Calculated properties

We ran ωB97X-D3(BJ) on the transition state for the gas-phase protolysis reaction RuO(OH)$_2$F$_2$ + H$_2$O → RuO(OH)$_3$F + HF (on the singlet surface) and found that its magnitude of the imaginary frequency is 588 cm-1 and its total Hirshfeld charge on the first reactant's atoms is -0.07 e.

When the ligand transfer F* + AlF(CH3)2 → CH3* + AlF2(CH3), which hands CH3 to a top Si atom (originally bonded to 3 O and 1 F) on α-cristobalite SiO$_2$(101), θ(F) = 4.9 nm⁻² (periodic surface cell, 1.63 nm² in area) is calculated with transition-state theory on ωB97M-V//r2SCAN+rVV10 with a CCSD(T) cluster correction (remark: r2SCAN+rVV10 missed its lab check on barriers; a higher saddle may lie on the way), the log10 of the rate of crossing the barrier in s⁻¹ (from the gas at 1 Torr, per free site, 150 °C) is -6.3, the log10 of the rate of crossing the barrier in s⁻¹ (from the gas at 1 Torr, per free site, 250 °C) is -5.2, the log10 of the rate of crossing the barrier in s⁻¹ (from the gas at 1 Torr, per free site, 350 °C) is -4.4, the log10 of the rate constant of crossing the barrier in s⁻¹ (from the adsorbed state, 150 °C) is -0.7, the log10 of the rate constant of crossing the barrier in s⁻¹ (from the adsorbed state, 250 °C) is 1.5 and the log10 of the rate constant of crossing the barrier in s⁻¹ (from the adsorbed state, 350 °C) is 3.0.

When interstitial C near the interface of Al2O3 on 4H-SiC(0001) (0.6 Å into the amorphous Al2O3 from interface 2, the C face, (000-1), of 4H-SiC against Al2O3, bonded to 1 C + 1 O at charge +2, bonded to 1 Al + 1 C + 1 O at charge -4, Fermi level at the VBM of 4H-SiC, against graphite) is calculated with r²SCAN (remark: one site in one model; includes a wider rearrangement of the stack; not converged with the cell's size; not checked against measurements), the formation energy (charge -2) is 3.05 eV, the formation energy (charge -3) is 4.47 eV and the formation energy (charge -4) is 5.62 eV.

We ran rev-vdW-DF2 on the band of the bend of SiH bonded to three Si (2 modes per cell) at the reacting site after the step AsH3(g) → AsH2* + H* (at the two atoms of one dimer (bare Si and bare Si)) on clean Si$_{0.75}$Ge$_{0.25}$(001)-2×1 (computational cell 2.4 nm² in area) (remark: not checked against measurements; the product may have lower forms) and found that its infrared intensity (per cell, field normal to the surface) is 0.1 km/mol.

When an In atom (neighbours O at 2.11, 2.14, 2.17, 2.17, 2.20 and 2.35 Å; nearest metal Ga at 3.17 Å) in amorphous In-Ga oxide (In:Ga = 1:5) (defect-free, quenched sample 8) is calculated with HSE06 ΔSCF on r2SCAN geometries (remark: not checked against measurements; a learned potential made the glass), the core-level In 3d binding-energy shift (relative to its element's mean in the defect-free film) is -0.28 eV.

We ran r2SCAN molecular dynamics on the recoil ejection of F from the surface of Si(110), with one H on each top Si atom, then modified (H replaced by F: 4.8 per nm²) (kick along the outward normal to the F atom, which has 1 F-Si bond to the surface and lies 0.01 Å below the highest atom, 1.25 nm² cell at 0 K) (remark: not checked against measurements) and found that its outward kinetic energy left to the F once it has escaped (estimated after a recoil of 7.096 eV) is 0.13 eV and its outward kinetic energy left to the F once it has escaped (estimated after a recoil of 8.381 eV) is 1.78 eV.

When In substituted for one Ti atom 0.2 Å below the TiN(100) surface (structural relaxation displaces indium from the site) is calculated with r2SCAN+rVV10 on rescaled rev-vdW-DF2 geometries (remark: the same calculation in rev-vdW-DF2 missed its lab check on pure metals; run without spin, though it may be magnetic), the substitution energy (In taken from gaseous InH3 minus 3/2 H2, Ti returned to solid Ti) is 1.22 eV and the segregation energy (from the like site 4.2 Å deep, negative if this site is favored) is -2.79 eV.

When a pair of substitutional manganese (replacing copper) and interstitial oxygen atoms in cubic Cu (Fm-3m, #225) (supercell of 108 sites, pair distance 3.05 Å, 3 shared host neighbours, O with 6 neighbouring Cu) is calculated with r²SCAN (remark: not checked against measurements), the binding energy (positive if they attract) is -0.002 eV.

When the reaction Mo(CH2CHCH2)Cp(CO)2* + O* → Mo(CH2CCH2)Cp(CO)2* + OH* on Mo(321) precovered with 10.8 O per nm² (slab area 1.67 × 10⁻¹⁴ cm² per cell) is calculated with RPBE//rev-vdW-DF2 (remark: an adsorbed state may be short-lived; it may split as it lands; the barrier may be far too high, as the path may not begin at the reactant's lowest pose), the activation barrier from the separately adsorbed reactants is 4.79 eV.

We ran LAK with a full core hole on r2SCAN geometries on an O atom (neighbours Ga at 1.93 Å (which has 4 O), Ga at 1.94 Å (4 O), In at 2.33 Å (5 O), In at 2.41 Å (5 O); 2.8 Å from the defect) at an O vacancy (charge +2; the missing O was bonded to 3 Ga; nearest metals Ga at 1.7 Å, Ga at 2.3 Å, Ga at 2.3 Å, Ga at 3.4 Å and Ga at 3.6 Å) in a-InGaZnO (In:Ga:Zn = 1:4:1) (1 eV smearing, energy calibration from the experimental ZnO peak position) (remark: not checked against measurements; a learned potential made the glass) and found that its peak cross-section of the O K-edge absorption (1st of 3 peaks) is 1.40 Mb, its peak cross-section of the O K-edge absorption (2nd of 3 peaks) is 0.59 Mb and its peak cross-section of the O K-edge absorption (3rd of 3 peaks) is 0.36 Mb.

We ran r2SCAN-D4/SMD//B3LYP-D4 on Si–Ge bond oxidation in SiH$_2$(GeH$_3$)-GeH$_3$ (SiGe cluster model) by aqueous H$_2$O$_2$ (1 explicit waters beyond the reactants, c(etchant) = 1 mol/L, one-step oxidation) (remark: this method missed its lab check; ωB97M-V's barriers for Ge and SiGe are far above those from measured etch rates) and found that its Gibbs energy barrier at 25 °C (largest rise from the reactants or any minimum reached first) is 133.6 kJ/mol and its log10 of the Eyring rate per bond in s⁻¹ (25 °C, 1 mol/L of etchant) is -10.6.

We ran r2SCAN molecular dynamics on one impact of a neutral 75 eV Ar atom on bare Ru(0001) surface (incidence along the surface normal, lateral distance 0.77 Å to an Ru atom at the top and 1.30 Å to an Ru atom 2.0 Å below the top, slab temperature 0 K) (remark: one trajectory, not a mean) and found that its kinetic energy of the reflected Ar is 15.03 eV, its share of its energy that the reflected Ar keeps is 20.0 %, its exit angle of the reflected Ar (from the normal) is 26 degrees and its scattering angle of the reflected Ar (from its incident direction) is 154 degrees.

When Li at a substitutional site in cubic C (Fd-3m, #227) (charge 0, spin 3/2, about C3v symmetry, nucleus: C with 3 C at 1.49 Å and 1 Li at 1.78 Å, 2.93 Å from the atom with the most spin, mean of 3 alike) is calculated with HSE, the principal ¹³C hyperfine value (smallest in size) is 17.3 MHz, the principal ¹³C hyperfine value (middle in size) is 17.3 MHz, the principal ¹³C hyperfine value (largest in size) is 71.4 MHz and the core-polarization part of the isotropic ¹³C hyperfine coupling is -20.7 MHz.

When a substitutional Si impurity at the Hf site complexed with a native O interstitial in HfO$_4$Zr (Pc, #7) (polar orthorhombic phase, Hf and Zr in alternate (001) planes, charge -2, at a 3-fold site of O, C1 symmetry, atom: the defect's Si, with 4 O as neighbours) is calculated with r²SCAN, the single-atom (Einstein) wavenumber (stiffest axis, with all other atoms held) is 590 cm-1, the single-atom (Einstein) wavenumber (middle axis, with all other atoms held) is 582 cm-1 and the single-atom (Einstein) wavenumber (softest axis, with all other atoms held) is 546 cm-1.

We ran r2SCAN on r2SCAN+rVV10 geometries on an O atom (in C5HF6O2; bonded to C, and to Ti of the surface; one of 2 alike) of reacted hexafluoroacetylacetone (enol) (split into C5HF6O2 (on Ti) and H (on O)) on bare TiO$_2$ rutile (110) surface (adsorbed at an areal density of 0.87/nm²) (remark: other products may be lower) and found that its Bader charge of O (ground state) is -1.21 e, its Bader charge of O (with the core hole, counting its charge) is -0.74 e and its adsorbate's gain of Bader electrons with the core hole (which overstates the charge transfer) is 0.23.

When B on O's site in wurtzite BeO (P63mc) (charge -3, no free-carrier scattering, 1e20 defects/cm³, averaged over directions) is calculated with PBEsol (partly with r2SCAN force constants) + T-matrix and Boltzmann transport (remark: the same calculation in r2SCAN missed its lab check on dopants that give free carriers; the defect's scattering is probably a little low), the lattice thermal conductivity at 200 K is 226 W/(m K), the lattice thermal conductivity at 400 K is 114 W/(m K) and the lattice thermal conductivity at 600 K is 83.9 W/(m K).

When the aqueous cleavage of the Sn-O bond of Sn(OH)3-OZn(OH)(H2O)2 (a cluster model of an oxide of In, Ga, Zn or Sn, such as IGZO or ITO) by water (pure-water hydrolysis, 3 explicit water molecules added) is calculated with ωB97M-V/SMD//B3LYP-D4 (remark: this method missed its lab check; includes the metal's uptake of water; the metal may hold too few waters; forms with a further bridge, which can be much lower, were left out), the Gibbs energy of the product complex relative to the separated reactants (25 °C) is -72.8 kJ/mol.

When an O atom (bonded to 1 Ga and 3 Zn; 2.76 Å from the defect) at an O vacancy (charge 0; the missing O was bonded to 1 In, 1 Ga and 1 Zn; nearest metals Ga at 1.4 Å, Zn at 1.6 Å, In at 2.1 Å, Zn at 3.3 Å and Zn at 3.4 Å) in amorphous In-Ga-Zn oxide (In:Ga:Zn = 5:1:3) is calculated with r²SCAN (remark: not checked against measurements; a learned potential made the glass; with the core hole its sign may differ), the initial-state O 1s binding-energy shift (relative to its element's mean in the defect-free film) is 0.30 eV and the initial-state O 1s binding-energy shift (relative to the same atom without the defect) is -0.04 eV.

We ran harmonic transition-state theory on optB88-vdW//rev-vdW-DF2 on CH$_3$OH* → CH$_3$O* + H* on Cp-precovered Rh(111) (1.9 Cp/nm²) (slab area 1.57 × 10⁻¹⁴ cm² per cell) (remark: the same calculation in rev-vdW-DF2 missed its lab check on clean surfaces' barriers; any barrier to entering the layer is left out) and found that its log10 of the reaction probability per collision from the gas (300 °C, if the layer doesn't block it) is -3.1.

We ran r²SCAN on Al migration by the vacancy mechanism in Ni2Si (Pnma) (on Ni's site, paired with a vacancy of Ni, axes b < a < c) and found that its Bader charge of Al (in the lowest state) is 2.20 e, its magnetic moment of Al (in the lowest state) is 0 μB, its relaxation volume (in the lowest state) is -0.7 Å³, its shortest Al-Ni distance (in the lowest state) is 2.43 Å and its shortest Al-Si distance (in the lowest state) is 2.51 Å.

When chlorine-doped 2H-MoSe$_2$ (P63/mmc) at a doping concentration of 2.0×10²¹ cm⁻³ (6.25% of Se sites) (bulk vdW solid, neutral dopant array, undoped-host lattice parameters from r2SCAN+rVV10, site point group 3m, SOC off) is calculated with r2SCAN on r2SCAN+rVV10 geometries (remark: the same calculation in HSE06 missed its lab check; another form is close in energy, and other methods may prefer it), the optical effective mass along c (undoped host with as many electrons in rigid bands) is 0.777 m_e and the optical effective mass perpendicular to c (undoped host with as many electrons in rigid bands) is 0.782 m_e.

We ran r2SCAN+rVV10 on a top Zn atom (originally bonded to 5 F) carrying 2 hfac (the surface has 2 F fewer) on ZnF$_2$(101) (periodic surface cell, 1.32 nm² in area) (remark: a state may be metastable) and found that its Bader charge of the Zn atom is 1.50 e, its total Bader charge of the ligands is -1.46 e, its outward displacement of the Zn atom is 0.21 Å, its length of the Zn atom's shortest bond to the surface is 2.00 Å and its number of the Zn atom's remaining bonds to the surface is 3.

When a substitutional Li impurity at the Mg site complexed with a substitutional N impurity at the O site in cubic MgO (Fm-3m, #225) (charge 0, spin 1, about C2v symmetry, nucleus: N with 5 Mg at 2.19 to 2.25 Å and 1 Li at 2.28 Å, part of the defect and with the most spin) is calculated with PBEsol on HSE06 geometries, the isotropic ¹⁴N hyperfine coupling a is 11.5 MHz, the axial ¹⁴N hyperfine coupling b (A∥ = a + 2b) is -16.3 MHz, the quadrupole coupling eQVzz/h of ¹⁴N is -6.22 MHz and the net spin on the atom (in its Voronoi cell) is 1.364 electrons.

When F interstitial at the Ga core of the perfect 60° dislocation in cubic AsGa (F-43m, #216) (Burgers vector 1/2⟨110⟩, line along ⟨110⟩, glide plane (111), core structure: glide set, with a 5/7 ring and a single period, one defect per 16.0 Å of line) is calculated with HSE06 on r2SCAN geometries (remark: not checked against measurements; includes the potential of a charged line, which depends on the cell), the transition level above the bulk valence band (+1/0, at the core) is 0.45 eV and the transition level above the bulk valence band (0/-1, at the core) is 0.49 eV.

We ran r2SCAN+rVV10 on a free-standing (010) nanosheet of β-Ga$_2$O$_3$ (C2/m) containing 10 layers of cations (indices referred to a 12.2 × 3.0 × 5.8 Å cell, 2 × (2 N substituting for 3 O) per 69 Å² surface cell on each side) (remark: not checked against measurements; it may have no barrier to the lower form; only metastable) and found that its effective coordination number in cation layer 1 (counted from the face with the higher vacuum level) is 3.3, its effective coordination number in cation layer 2 (counted from the face with the higher vacuum level) is 4.1, its effective coordination number in cation layer 3 (counted from the face with the higher vacuum level) is 4.4, its effective coordination number in cation layer 4 (counted from the face with the higher vacuum level) is 4.8, its effective coordination number in cation layer 5 (counted from the face with the higher vacuum level) is 4.9 and its effective coordination number in cation layer 6 (counted from the face with the higher vacuum level) is 4.9.

We ran rev-vdW-DF2 on an ordered monolayer of the phosphonic acid C12H27O3P (R-PO(OH)2 → RPO3H* + H*, R = dodecyl, H* on a surface anion) on clean RuO$_2$(110) surface (2-molecule cell, 3.4 molecules/nm²) (remark: r2SCAN+rVV10's magnetism here may be an artefact; a proton has passed between the heads, so the equation gives their average form; without spin, though the layer may be magnetic) and found that its number of gauche bonds in the tails is 0 per cell, its mean number of bonds to the surface is 1.5 per molecule and its mean bond length from the molecule's O to the surface's Ru is 2.05 Å.

We ran B3LYP-D4/C-PCM on the first transition structure for solution-phase (water) scission of the Si–N linkage of Si(NH$_2$)F$_2$–NHSiH$_3$, a silicon nitride cluster model, by OH⁻ with N(CH$_3$)$_4$⁺ (3 further explicit waters, etchant at 1 mol/L, its parts already together, associative path; at this point: Si-O forms and H transfer) (remark: the vibrations don't confirm a saddle) and found that its Si-N distance (bond to the leaving group) is 1.691 Å, its magnitude of the imaginary frequency is 28 cm-1, its Si-O distance (forming bond) is 2.904 Å and its angle between the forming bond and the bond to the leaving group is 80 degrees.

We ran LAK on r2SCAN geometries on an O atom (bonded to 1 Ga and 3 Zn at 1.90 to 2.19 Å) in amorphous gallium zinc oxide with an atomic Ga:Zn ratio of 1:2 (quenched structure 3, no defects) (remark: such values missed their lab check; a learned potential made the glass) and found that its quadrupole coupling C_Q of ¹⁷O is 2.80 MHz.

When solid Fe(C6H6O)(CO)3 (C6H6O has SMILES C=c1ccoc1=C) (molecular solid crystallizing in P2/c, primitive cell containing 4 formula units) is calculated with r2SCAN-D4//rev-vdW-DF2 (remark: the same calculation in rev-vdW-DF2 missed its lab check on differences between like compounds; melting and decomposition are ignored; this method overstates metal-organics' vapor pressures, on average over tenfold), the log10 of the vapor pressure in Pa (-25 °C) is 0.7, the log10 of the vapor pressure in Pa (25 °C) is 3.2, the log10 of the vapor pressure in Pa (75 °C) is 5.0 and the sublimation temperature at a vapor pressure of 1 Torr is 275 K.

We ran RPBE//r2SCAN+rVV10 on the reaction InCl3(PMe3)* + PMe3(g) → InCl3(PMe3)2* at a top In atom (originally bonded to 5 O) on adsorbate-free In$_2$O$_3$(111) (bixbyite) (periodic surface cell, 1.78 nm² in area) (remark: not checked against measurements; a state may be metastable) and found that its reaction energy of the ligand's uptake is 0.42 eV.

We ran r2SCAN ΔSCF on r2SCAN+rVV10 geometries on a C atom (bonded to H and 2 O) of intact adsorbed HCOOH on hydroxylated monoclinic HfO$_2$(-111) slab carrying 2.3 terminal OH groups, 2.3 bridging OH groups and 2.3 H$_2$O molecules per square nanometer of surface (adsorbed at an areal density of 0.76/nm²) (remark: not checked against measurements; at best metastable, as a reacted form is lower) and found that its initial-state part of the C 1s shift (relative to C bonded to H and 2 O in gaseous HCOOH) is 0.40 eV.

When Be on Al's site next to Si on Al's site in wurtzite AlN (P63mc) (charge +1, spin 1/2, about Cs symmetry, nucleus: Be with 3 N at 1.70 to 1.78 Å, part of the defect, 2.59 Å from the atom with the most spin) is calculated with HSE, the net p spin on the atom (in its PAW sphere) is -0.001 electrons.